Computed values

formula & measured & functional & remark & result \\
\hline
film of Pm$\bar{3}$m ScPt(110) on Pm$\bar{3}$m FeCo(110) & - & r2SCAN+rVV10 & - & work per unit area to separate the interface into two free surfaces 3.44 J/m^2; minimum atom–atom distance between film and substrate 2.62 angstrom; work function of ScPt minus that of FeCo -1.32 eV \\
film of P4$_2$/mnm GeO$_2$(110) on P$\bar{3}$m1 Tm$_2$O$_2$S(0001), coincidence cell 2 & - & r2SCAN+rVV10 & - & work per unit area to separate the interface into two free surfaces 0.537 J/m^2; minimum atom–atom distance between film and substrate 2.47 angstrom; interfacial dipole shift -0.292 eV \\
film of P6$_3$/mmc MoSe$_2$(0001) on Fm$\bar{3}$m K$_2$SiF$_6$(111) & - & r2SCAN+rVV10 & - & work per unit area to separate the interface into two free surfaces 0.237 J/m^2; minimum atom–atom distance between film and substrate 3.33 angstrom; interfacial dipole shift 0.258 eV \\
film of Fd$\bar{3}$m Si(100) on P$\bar{4}$m2 AlInAs$_2$(001) [zincblende (100)] & - & r2SCAN+rVV10 & - & work per unit area to separate the interface into two free surfaces 1.60 J/m^2; minimum atom–atom distance between film and substrate 2.46 angstrom; interfacial dipole shift 0.811 eV \\
film of I4$_1$/amd YSi$_2$(001) on I$\bar{4}$2m Cu$_2$CdSnS$_4$(001) & - & r2SCAN+rVV10 & this method failed a lab check: work of separation & work per unit area to separate the interface into two free surfaces 1.17 J/m^2 \\
Zn0.5625Cd0.4375Se0.75Te0.25/Zn0.5625Cd0.4375Te on GaSb(001) & - & HSE06 with spin–orbit coupling & - & E$_c$(Zn$_{0.5625}$Cd$_{0.4375}$Te) - E$_c$(Zn$_{0.5625}$Cd$_{0.4375}$Se$_{0.75}$Te$_{0.25}$) 0.654 eV; E$_v$(Zn$_{0.5625}$Cd$_{0.4375}$Se$_{0.75}$Te$_{0.25}$) - E$_v$(Zn$_{0.5625}$Cd$_{0.4375}$Te) -0.488 eV; calculated energy gap of Zn$_{0.5625}$Cd$_{0.4375}$Se$_{0.75}$Te$_{0.25}$ 1.42 eV; calculated energy gap of Zn$_{0.5625}$Cd$_{0.4375}$Te 1.58 eV \\
I4$_1$md NbAs(001) deposited on P$\bar{1}$ HfZrO$_4$(101) [baddeleyite (-101)] & - & r2SCAN+rVV10 with HSE06 band edges & this method failed a lab check: a barrier's change between two metals on one substrate & Schottky barrier height for electrons 0.933 eV; Schottky barrier height for holes 4.44 eV \\
film of P4/mmm CoPt(100) on Pnma TiSi(001) & - & r2SCAN+rVV10 & - & work per unit area to separate the interface into two free surfaces 4.15 J/m^2; minimum atom–atom distance between film and substrate 2.23 angstrom; work function of CoPt minus that of TiSi 0.825 eV \\
P4$_2$/mnm SnO$_2$(100) on P$\bar{4}$2$_1$m BaS$_3$(001) & - & r2SCAN+rVV10 with HSE06 band edges & - & E$_v$(SnO$_2$) - E$_v$(BaS$_3$) -1.88 eV; E$_c$(SnO$_2$) - E$_c$(BaS$_3$) -1.48 eV \\
film of Pm$\bar{3}$n Nb$_3$Ge(100) on Pnma Ba$_3$GeO(010) & - & r2SCAN+rVV10 & this method failed a lab check: work of separation & work per unit area to separate the interface into two free surfaces 1.73 J/m^2 \\
junction between Si$_{0.9375}$Ge$_{0.0625}$ and Si$_{0.34375}$Ge$_{0.65625}$ on a (001) Si$_{0.5}$Ge$_{0.5}$ substrate & - & HSE06 with spin–orbit coupling & - & E$_c$(Si$_{0.34375}$Ge$_{0.65625}$) - E$_c$(Si$_{0.9375}$Ge$_{0.0625}$) 0.503 eV; E$_v$(Si$_{0.9375}$Ge$_{0.0625}$) - E$_v$(Si$_{0.34375}$Ge$_{0.65625}$) -0.401 eV; calculated energy gap of Si$_{0.9375}$Ge$_{0.0625}$ 0.809 eV; calculated energy gap of Si$_{0.34375}$Ge$_{0.65625}$ 0.911 eV \\
film of Pm$\bar{3}$m ScAl$_3$(100) on P4$_2$/mnm NiF$_2$(100) & - & r2SCAN+rVV10 & - & minimum atom–atom distance between film and substrate 1.90 angstrom; interfacial dipole shift -2.33 eV \\
film of Fm$\bar{3}$m CaS(100) on P4/nmm ThOS(001), coincidence cell 2 & - & r2SCAN+rVV10 & - & work per unit area to separate the interface into two free surfaces 0.325 J/m^2; minimum atom–atom distance between film and substrate 3.34 angstrom; interfacial dipole shift -0.136 eV \\
Fm-3m CoSi2(111) on I4/mmm Bi2O2Se(101) & - & r2SCAN+rVV10 & - & minimum atom–atom distance between film and substrate 1.67 angstrom; interfacial dipole shift 1.60 eV \\
Fm$\bar{3}$m AgCl(110) on R$\bar{3}$ CaSnO$_3$(01$\bar{1}$2), coincidence cell 4 & - & r2SCAN+rVV10 with HSE06 band edges & - & E$_v$(AgCl) - E$_v$(CaSnO$_3$) 1.39 eV; E$_c$(AgCl) - E$_c$(CaSnO$_3$) -1.06 eV \\
Fm-3m Ag(111) on P63mc CdSe(0001)A & Ag on CdSe: Schottky barrier for electrons 0.43 eV (300 K, vacuum cleaved, photoresponse) & r2SCAN+rVV10 with HSE06 band edges & this method failed a lab check: a barrier's change between two metals on one substrate & Schottky barrier height for electrons 0.126 eV; Schottky barrier height for holes 1.33 eV \\
Ag(111)/1L MoSe$_2$ contact & - & r2SCAN+rVV10 with HSE06 band edges & this method failed a lab check: a barrier's change between two contacts, against spectra & Schottky barrier height for electrons 0.438 eV; Schottky barrier height for holes 1.37 eV \\
film of P6$_3$/mmc NiAs(10$\bar{1}$0) on Fm$\bar{3}$m CaS(100) & - & r2SCAN+rVV10 & this method failed a lab check: work of separation & work per unit area to separate the interface into two free surfaces 0.473 J/m^2 \\
Cu(111)/1L ZrNCl contact & - & r2SCAN+rVV10 with HSE06 band edges & this method failed a lab check: a barrier's change between two contacts, against spectra & Schottky barrier height for electrons 0.194 eV; Schottky barrier height for holes 2.69 eV \\
film of P3$_1$21 Te(10$\bar{1}$0) on I4/mmm K$_2$HgO$_2$(001), coincidence cell 2 & - & r2SCAN+rVV10 & - & work per unit area to separate the interface into two free surfaces 0.220 J/m^2; minimum atom–atom distance between film and substrate 3.11 angstrom; interfacial dipole shift 1.12 eV \\
InSe on ZrNI & - & r2SCAN+rVV10 & - & binding energy E$_b$ 13.0 meV/Å^2; interface spacing 3.64 angstrom; dipole-induced potential step at the interface 0.0893 eV \\
HfS$_2$/Bi$_2$Te$_2$S heterobilayer & - & r2SCAN+rVV10 & - & binding energy E$_b$ 13.8 meV/Å^2; interface spacing 3.52 angstrom; dipole-induced potential step at the interface 0.0934 eV \\
junction between In$_{0.0625}$Al$_{0.75}$Ga$_{0.1875}$Sb and InAs on a (001) In$_{0.1875}$Ga$_{0.8125}$Sb substrate & - & HSE06 with spin–orbit coupling & - & E$_c$(InAs) - E$_c$(In$_{0.0625}$Al$_{0.75}$Ga$_{0.1875}$Sb) -1.46 eV; E$_v$(In$_{0.0625}$Al$_{0.75}$Ga$_{0.1875}$Sb) - E$_v$(InAs) 0.189 eV; calculated energy gap of In$_{0.0625}$Al$_{0.75}$Ga$_{0.1875}$Sb 1.41 eV; calculated energy gap of InAs 0.139 eV \\
F$\bar{4}$3m BP(110) on Fm$\bar{3}$m ZrO$_2$(111) & - & r2SCAN+rVV10 with HSE06 band edges & - & E$_v$(BP) - E$_v$(ZrO$_2$) 3.44 eV; E$_c$(BP) - E$_c$(ZrO$_2$) 0.390 eV \\